First-principles data

* clean (111) facet of Ir, reaction Hf(NMe2)4 → C8H23HfN4* + H* (by C-H scission; Hf(NMe2)4 = tetrakis(dimethylamido)hafnium), 1.02 nm² cell, gas at 10 Pa: transition-state theory on optB88-vdW//r²SCAN+rVV10 (remark: r2SCAN+rVV10 missed its lab check on sticking probabilities; assumes that the H is carried off; crowded by its periodic images) log10 of the net rate per site in s⁻¹ at 150 °C, ignoring competing reactions 1.8, log10 of the net rate per site in s⁻¹ at 250 °C, ignoring competing reactions 3.7, log10 of the net rate per site in s⁻¹ at 350 °C, ignoring competing reactions 4.0, log10 of the net rate per site in s⁻¹ at 450 °C, ignoring competing reactions 4.0
* bare W(110), reaction [C4H9S]* + HfCl4 → Cl* + [C4H9S]HfCl3* at a full inhibitor layer of butanethiol (bound by BuSH → C4H9S* + ½ H2; 6.1 per nm²), less one molecule per cell,, 1.48 nm² cell, gas at 10 Pa: transition-state theory on rev-vdW-DF2//r²SCAN+rVV10 (remark: not checked against measurements; from a constrained structure, not a true saddle; the product can fall back, so it assumes a further step that takes 1 s; the reference layer relaxed to a lower form; the top may be a constrained point on the way into the layer; with estimated vibrations) log10 of the net rate per site in s⁻¹ at 150 °C, ignoring competing reactions -6.5, log10 of the net rate per site in s⁻¹ at 250 °C, ignoring competing reactions -6.2, log10 of the net rate per site in s⁻¹ at 350 °C, ignoring competing reactions -7.3
* clean TiN(100) surface, reaction Mo(CO)6 → Mo(CO)5* + CO* at a full inhibitor layer of pyridine (bound by pyridine → C5H4N* + ½ H2; 4.5 per nm²), 1.78 nm² cell, gas at 10 Pa: transition-state theory on rev-vdW-DF2//r²SCAN+rVV10 (remark: not checked against measurements; from a constrained structure, not a true saddle; its electronic state is in doubt; the final products' energy is unknown; the inhibitors move aside, over an unknown barrier; with estimated vibrations) log10 of the net rate per site in s⁻¹ at 150 °C, ignoring competing reactions -51.7, log10 of the net rate per site in s⁻¹ at 250 °C, ignoring competing reactions -42.2, log10 of the net rate per site in s⁻¹ at 350 °C, ignoring competing reactions -35.7
* amorphous SiO<sub>2</sub> with 4.1 OH per nm² after the reaction O-H* + Mo(PhEt)2 → O-Mo(PhEt)(PhEt·H)*, reaction Mo(PhEt)(PhEt·H)* + H2 → MoH(PhEt)(PhEt·H)* + H* (with that H on an atom that held the fragment, and then MoC16H22 leaves to the gas), 1.45 nm² cell, gas at 10 Pa: transition-state theory on HSE06-D3(BJ)//r²SCAN+rVV10 (remark: not checked against measurements; a lower path may exist; an approximate top, which may be no true saddle; an upper limit; one patch of a glass that a learned potential made; the precursor's own reaction is doubtful; the saddle covers only part of the step; the slab has a lower form) log10 of the net rate per site in s⁻¹ at 150 °C, ignoring competing reactions -7.7, log10 of the net rate per site in s⁻¹ at 250 °C, ignoring competing reactions -5.6, log10 of the net rate per site in s⁻¹ at 350 °C, ignoring competing reactions -4.2, log10 of the net rate per site in s⁻¹ at 450 °C, ignoring competing reactions -3.1
* clean (0001) facet of Ru, reaction Hf(NMe2)4 → C8H23HfN4* + H* (by C-H scission; Hf(NMe2)4 = tetrakis(dimethylamido)hafnium) at a full inhibitor layer of diethyl disulfide (bound by Et2S2 → 2 C2H5S*; 2.5 per nm²), 1.57 nm² cell, gas at 10 Pa: transition-state theory on optB88-vdW//r²SCAN+rVV10 (remark: not checked against measurements; assumes that the H is carried off; the inhibitors move aside, over an unknown barrier; with estimated vibrations) log10 of the net rate per site in s⁻¹ at 150 °C, ignoring competing reactions -9.4, log10 of the net rate per site in s⁻¹ at 250 °C, ignoring competing reactions -8.9, log10 of the net rate per site in s⁻¹ at 350 °C, ignoring competing reactions -8.5
* OH-terminated amorphous InGaZnO<sub>4</sub> (6.9 OH nm⁻²), reaction MoF6 → MoF5* + F* (with one of the surface's O pulled off it and onto the Mo), 1.16 nm² cell, gas at 10 Pa: transition-state theory on r²SCAN+rVV10 (remark: this method missed its lab check on sticking probabilities; a lower, reacted state exists; an approximate top, which may be no true saddle; includes a rearrangement of the surface; one patch of a glass that a learned potential made; other bonds change too; the product can fall back, so it assumes a further step that takes 1 s; the saddle covers only part of the step; the saddle may be that of another motion; the slab has a lower form; with estimated vibrations) log10 of the net rate per site in s⁻¹ at 150 °C, ignoring competing reactions 0.9, log10 of the net rate per site in s⁻¹ at 250 °C, ignoring competing reactions 1.0, log10 of the net rate per site in s⁻¹ at 350 °C, ignoring competing reactions 1.1, log10 of the net rate per site in s⁻¹ at 450 °C, ignoring competing reactions 1.1
* Mo(110), with half a layer of O in threefold hollows (2×1), reaction O-[C3H9Si]* + Hf(NMe2)4 → O-Hf(NMe2)3* + [C3H9Si]NMe2 (Hf(NMe2)4 = tetrakis(dimethylamido)hafnium) at a full inhibitor layer of (dimethylamino)trimethylsilane (bound by SiMe3(NMe2) → SiC3H9* + C2H6N*; 1.1 per nm²), 1.82 nm² cell, gas at 10 Pa: transition-state theory on r²SCAN+rVV10 (remark: not checked against measurements; from a constrained structure, not a true saddle; other bonds change too; the top is only an upper limit; the top may be a constrained point on the way into the layer; with estimated vibrations) log10 of the net rate per site in s⁻¹ at 150 °C, ignoring competing reactions -20.1, log10 of the net rate per site in s⁻¹ at 250 °C, ignoring competing reactions -17.7, log10 of the net rate per site in s⁻¹ at 350 °C, ignoring competing reactions -16.0
* clean distorted cubic-phase TaN(100), reaction MoCl5 → MoCl4* + Cl* at a full inhibitor layer of (dimethylamino)trimethylsilane (bound by SiMe3(NMe2) → SiC5H14N* + ½ H2; 1.9 per nm²), less one molecule per cell,, 1.54 nm² cell, gas at 10 Pa: transition-state theory on optB88-vdW//r²SCAN+rVV10 (remark: not checked against measurements; its electronic state is in doubt; the ideal slab's distortion is peculiar to this cell; the product can fall back, so it assumes a further step that takes 1 s; with estimated vibrations) log10 of the net rate per site in s⁻¹ at 250 °C, ignoring competing reactions 1.3, log10 of the net rate per site in s⁻¹ at 400 °C, ignoring competing reactions 1.0, log10 of the net rate per site in s⁻¹ at 550 °C, ignoring competing reactions 0.8
* OH-terminated amorphous Al<sub>2</sub>O<sub>3</sub> (7.2 OH nm⁻²), reaction [C6H6N]* + GaCl3 → Cl* + [C6H6N]GaCl2 at a full inhibitor layer of aniline (bound by aniline + OH* → C6H6N* + H2O; 4.5 per nm²), less one molecule per cell,, 1.11 nm² cell, gas at 10 Pa: transition-state theory on r²SCAN+rVV10 (remark: not checked against measurements; from a constrained structure, not a true saddle; one patch of a glass that a learned potential made; the slab has a lower form; with estimated vibrations) log10 of the net rate per site in s⁻¹ at 150 °C, ignoring competing reactions 1.2, log10 of the net rate per site in s⁻¹ at 250 °C, ignoring competing reactions 1.9, log10 of the net rate per site in s⁻¹ at 350 °C, ignoring competing reactions 1.4
* w-CoO(0001) with a bridging OH density of 5.7 × 10¹⁴ cm⁻² (Co native oxide model), reaction MoCl5 → MoCl4* + Cl* at a full inhibitor layer of butylphosphonic acid (bound by BuPO3H2 → PC4H10O3* + H*; 2.8 per nm²), 1.40 nm² cell, gas at 10 Pa: transition-state theory on rev-vdW-DF2//r²SCAN+rVV10 (remark: not checked against measurements; a product has no bond to the surface, and might desorb; from a constrained structure, not a true saddle; other bonds change too; the product can fall back, so it assumes a further step that takes 1 s; this method nearly closes the oxide's gap; with estimated vibrations) log10 of the net rate per site in s⁻¹ at 250 °C, ignoring competing reactions 1.2, log10 of the net rate per site in s⁻¹ at 400 °C, ignoring competing reactions -0.3, log10 of the net rate per site in s⁻¹ at 550 °C, ignoring competing reactions -2.7
* amorphous MoO3 with 4.1 OH per nm² (a model of molybdenum's native oxide), reaction Ru(tmm)(CO)3 → Ru(tmm)(CO)2* + CO (Ru(tmm)(CO)3 = tricarbonyl(trimethylenemethane)ruthenium) at a full inhibitor layer of (dimethylamino)trimethylsilane (bound by SiMe3(NMe2) + H* → SiC3H9* + C2H7N; 2.7 per nm²), less one molecule per cell,, 1.46 nm² cell, gas at 10 Pa: transition-state theory on optB88-vdW//r²SCAN+rVV10 (remark: not checked against measurements; a structure isn't fully relaxed; from a constrained structure, not a true saddle; one patch of a glass that a learned potential made; with estimated vibrations) log10 of the net rate per site in s⁻¹ at 250 °C, ignoring competing reactions -7.4, log10 of the net rate per site in s⁻¹ at 350 °C, ignoring competing reactions -6.2
* clean (111) facet of Cu, reaction Hf(NMe2)4 → Hf(NMe2)3* + NMe2* (Hf(NMe2)4 = tetrakis(dimethylamido)hafnium) at a full inhibitor layer of 1,3-diisopropylimidazol-2-ylidene (bound by IiPr → IiPr*; 1.3 per nm²), 1.48 nm² cell, gas at 10 Pa: transition-state theory on optB88-vdW//r²SCAN+rVV10 (remark: not checked against measurements; an unconfirmed saddle; the inhibitors move aside, over an unknown barrier; the product can fall back, so it assumes a further step that takes 1 s; with estimated vibrations) log10 of the net rate per site in s⁻¹ at 150 °C, ignoring competing reactions -30.2, log10 of the net rate per site in s⁻¹ at 250 °C, ignoring competing reactions -27.9, log10 of the net rate per site in s⁻¹ at 350 °C, ignoring competing reactions -26.4
* disordered RuO<sub>2</sub> layer on Ru(0001), with 3.8 OH per nm² (a model of ruthenium's native oxide), reaction Mo(NtBu)2(NMe2)2 → Mo(NtBu)2(NMe2)* + NMe2* (Mo(NtBu)2(NMe2)2 = bis(tert-butylimido)bis(dimethylamido)molybdenum), 1.57 nm² cell, gas at 10 Pa: transition-state theory on optB88-vdW//r²SCAN+rVV10 (remark: r2SCAN+rVV10 missed its lab check on sticking probabilities; a structure isn't fully relaxed; includes a change of the surface's moments; its electronic state is in doubt; one patch of a glass that a learned potential made; the product can fall back, so it assumes a further step that takes 1 s; with estimated vibrations) log10 of the net rate per site in s⁻¹ at 150 °C, ignoring competing reactions -9.0, log10 of the net rate per site in s⁻¹ at 250 °C, ignoring competing reactions -5.3, log10 of the net rate per site in s⁻¹ at 350 °C, ignoring competing reactions -4.3, log10 of the net rate per site in s⁻¹ at 450 °C, ignoring competing reactions -3.8
* Si(100)-(2×1), with one H on each dimer atom, carrying the product of Si-H* + Ru(EtCp)(dmpd) → Si-Ru(EtCp)* + Hdmpd, reaction Ru(EtCp)* + H2 → RuH* + EtCpH, 1.18 nm² cell, gas at 10 Pa: transition-state theory on rev-vdW-DF2//r²SCAN+rVV10 (remark: not checked against measurements; other bonds change too; the product can fall back, so it assumes a further step that takes 1 s; the reference surface relaxed to a lower form; the saddle may be that of another motion) log10 of the net rate per site in s⁻¹ at 150 °C, ignoring competing reactions -3.7, log10 of the net rate per site in s⁻¹ at 250 °C, ignoring competing reactions -3.0, log10 of the net rate per site in s⁻¹ at 350 °C, ignoring competing reactions -2.6, log10 of the net rate per site in s⁻¹ at 450 °C, ignoring competing reactions -1.2
* OH-terminated amorphous HfO<sub>2</sub> (6.7 OH nm⁻²), reaction C6H4N3* + H* → benzotriazole at a full inhibitor layer of benzotriazole (bound by benzotriazole + OH* → C6H4N3* + H2O; 4.2 per nm²), 1.19 nm² cell: transition-state theory on rev-vdW-DF2//r²SCAN+rVV10 (remark: r2SCAN+rVV10 missed its lab check on layers' densities and losses; one patch of a glass that a learned potential made; the loss may only thin the layer) log10 of the net rate per site in s⁻¹ at 150 °C, ignoring competing reactions 4.0, log10 of the net rate per site in s⁻¹ at 250 °C, ignoring competing reactions 6.5, log10 of the net rate per site in s⁻¹ at 350 °C, ignoring competing reactions 8.2, log10 of the net rate per site in s⁻¹ at 450 °C, ignoring competing reactions 9.3
* hydroxylated wurtzite ZnO(0001), with 5.6 bridging OH per nm², reaction Ru(tmm)(CO)3 → RuC7H6O3* (in which the surface's O-H bond parts; Ru(tmm)(CO)3 = tricarbonyl(trimethylenemethane)ruthenium) at a full inhibitor layer of (dimethylamino)trimethylsilane (bound by SiMe3(NMe2) + H* → SiC3H9* + C2H7N; 2.8 per nm²), less one molecule per cell,, 1.44 nm² cell, gas at 10 Pa: transition-state theory on optB88-vdW//r²SCAN+rVV10 (remark: not checked against measurements; other bonds change too; the polar slab has an unscreened field; the product can fall back, so it assumes a further step that takes 1 s; with estimated vibrations) log10 of the net rate per site in s⁻¹ at 150 °C, ignoring competing reactions -1.5, log10 of the net rate per site in s⁻¹ at 250 °C, ignoring competing reactions -4.2, log10 of the net rate per site in s⁻¹ at 350 °C, ignoring competing reactions -5.9